DFT results

CaCo2B2 (space group Fddd)
functional: r2SCAN
real dielectric function ε_1(633 nm): -0.87
dielectric loss factor ε″ at 633 nm wavelength: 20

HfSb (space group Cmcm)
functional: r2SCAN
real dielectric function ε_1(633 nm): 8.0
dielectric loss factor ε″ at 633 nm wavelength: 20

ZrMn2Si2 (space group I4/mmm)
functional: r2SCAN
real dielectric function ε_1(633 nm): 2.2
dielectric loss factor ε″ at 633 nm wavelength: 21

Y2Pt4Al3Si (space group P-4m2)
functional: r2SCAN
real dielectric function ε_1(633 nm): -7.5
dielectric loss factor ε″ at 633 nm wavelength: 13

Nb2Rh2In (space group P4/mbm)
functional: r2SCAN
real dielectric function ε_1(633 nm): 4.5
dielectric loss factor ε″ at 633 nm wavelength: 30

MnCoAl2 (space group P4/mmm)
functional: r2SCAN
real dielectric function ε_1(633 nm): 6.4
dielectric loss factor ε″ at 633 nm wavelength: 18

IrCu5Ga2 (space group Pbam)
functional: r2SCAN
real dielectric function ε_1(633 nm): -8.4
dielectric loss factor ε″ at 633 nm wavelength: 19

Hf2TaSi2 (space group P4/mbm)
functional: r2SCAN
real dielectric function ε_1(633 nm): 2.7
dielectric loss factor ε″ at 633 nm wavelength: 18

La3Ni3Ge2 (space group Cmcm)
functional: r2SCAN
real dielectric function ε_1(633 nm): -0.81
dielectric loss factor ε″ at 633 nm wavelength: 17

Ag5In (space group Cmmm)
functional: r2SCAN
real dielectric function ε_1(633 nm): -17
dielectric loss factor ε″ at 633 nm wavelength: 4.8

Ba3Mg2Ag4 (space group C2/m)
functional: r2SCAN
real dielectric function ε_1(633 nm): -11
dielectric loss factor ε″ at 633 nm wavelength: 11

HfTiN (space group C2/m)
functional: r2SCAN
real dielectric function ε_1(633 nm): 2.6
dielectric loss factor ε″ at 633 nm wavelength: 15